Computed values

vacancy-compensated Cd-doped Hf0.5Zr0.5O2 (monoclinic, P21/c) with 3.12% Cd on cation sites and 1.56% vacancies on O sites, stress-free, one quasi-random Zr16Hf15CdO63 cell by r²SCAN+rVV10 (remark: not checked against measurements) => theoretical band gap (counting any defect levels) 4.0 eV
titanium monosilicide (space group Pnma, No. 62), stoichiometric crystal by RPBE + transition-state theory with r²SCAN vibrations (remark: the same calculation in r2SCAN missed its lab check on diffusion in compounds; leaves out a mechanism that could be faster; a lower path may exist) => Arrhenius activation energy at 300 °C of the net-transport (not tracer) diffusivity of whole formula units (along a) 5.20 eV, log10 of the net-transport (not tracer) diffusivity of whole formula units in cm²/s at 100 °C (along a) -68.6, log10 of the net-transport (not tracer) diffusivity of whole formula units in cm²/s at 300 °C (along a) -44.0, log10 of the net-transport (not tracer) diffusivity of whole formula units in cm²/s at 400 °C (along a) -37.2
aqueous oxidation of the Si-Si bond of Si(AsH2)(SiH3)(OH)-SiH3 (a cluster model of silicon with arsenic) by HO2⁻, 3 further explicit waters, etchant at 1 mol/L, multistep oxidation by PBE0-D3(BJ)/SMD//B3LYP-D4 (remark: this method missed its lab check) => Gibbs energy barrier at 25 °C (largest rise from the reactants or any minimum reached first) 42.2 kJ/mol, log10 of the Eyring rate per bond in s⁻¹ (25 °C, 1 mol/L of etchant) 5.4
silicon, substitutional Sn dopant neighboring the Si self-interstitial (Sn(Si)–Si(i)), net spin 0 μB at charge +2 and 1 μB at charge +1 by DD-r²SCAN (remark: one charge is never the lowest (negative U)) => transition level above valence band (+2/+1) 0.66 eV, transition level below conduction band (+2/+1) 0.48 eV
H-covered Ru(0001) (θ = 1 ML, fcc sites), C atom (bonded to O, and to Ru of the surface) of intact adsorbed CO, coverage 0.99 per nm² by r²SCAN ΔSCF on r²SCAN+rVV10 geometries => core-level C 1s binding energy (from the Fermi level, calibrated to one measured line) 286.08 eV
ScPtGa (space group Pnma), r2SCAN structure, axes b < a < c by HSE06 + Boltzmann transport with a constant mean free path (remark: the same calculation in r2SCAN missed its lab check; so anisotropic that a polycrystal's value can lie far from the mean) => apparent carrier density from the size of the mean Hall coefficient at 295 K 6.62 ×10²² cm⁻³, Hall mobility at 295 K per nm of mean free path 0.678 cm²/(V s)
low-density amorphous structure of InGaZnO4 at 5.24 grams per cubic centimetre, Ga atom (bonded to 4 O; 3.79 Å from the defect) at interstitial H (charge -1; as a hydroxyl; nearest metals Zn at 2.7 Å, In at 2.7 Å, Ga at 3.0 Å, Ga at 3.1 Å and In at 3.2 Å) by LAK on r²SCAN geometries (remark: such values missed their lab check; a learned potential made the glass; metals trap two of the electrons, and in HSE06 such forms are almost never as stable as charge +1; includes a lasting rearrangement of the glass) => quadrupole coupling C_Q of ⁷¹Ga 16.9 MHz
isolated slab with 6 metal-atom layers built from bulk P42/nmc ZrO2 in the (001) orientation, indexed on a 3.6 × 3.6 × 5.2 Å cell, at -1.5% biaxial strain, bare by r²SCAN+rVV10 (remark: not checked against measurements) => mean bond length of O bound to 2 cations (at the surface) 2.02 Å, mean Bader charge of O bound to 2 cations (at the surface) -1.27 e, mean bond length of O bound to 4 cations (at the surface) 2.24 Å, mean Bader charge of O bound to 4 cations (at the surface) -1.33 e
the aqueous conversion of [Ba(HO2)(OH)(H2O)6] (distorted dodecahedral, singlet, ligand bound by 1 O, protonated at O) to [Ba(HO2)(OH)(H2O)3] (trigonal prismatic, singlet, ligand bound by 1 O and 1 OH, protonated at coordinated O), balanced by liquid water; ligand, in any protonation state: peroxide by PBE0-D3(BJ)/SMD//B3LYP-D4 with no outer waters (remark: not checked against measurements) => standard Gibbs energy change at 25 °C -3.8 kJ/mol
gas-phase protolysis Ru(EtCp)2 + N2H4 → Ru(NH2NH)(EtCp) + EtCpH, EtCpH: 1-ethylcyclopentadiene by PBE0-D3(BJ)//ωB97X-D3(BJ) (remark: the same calculation in ωB97M-V missed its lab check on transition metals' reaction enthalpies) => reaction enthalpy at 298 K 232.8 kJ/mol
gas-phase reaction Zn(C2H5)I → ZnHI + C2H4 by transition-state theory on ωB97M-V//PBE0-D3(BJ) with Lindemann falloff (remark: this method missed its lab check on main-group rates) => log10 of the rate constant in s⁻¹ (300 °C, in 100 Pa of N2) -6.1
gas-phase reaction NiBr2 + NH3 → NiBr(NH2) + HBr by PBE0-D3(BJ) (remark: not checked against measurements; the saddle lies below the separated products; the barrier from the reactants' complex may be much higher) => activation enthalpy at 298 K (one step, from separated reactants) 75.4 kJ/mol, activation entropy at 298 K and 1 bar (one step, from separated reactants) -117 J/(mol K)